DFT results

ScInS3 (P21/m) by HSEsol => calculated band gap 2.72 eV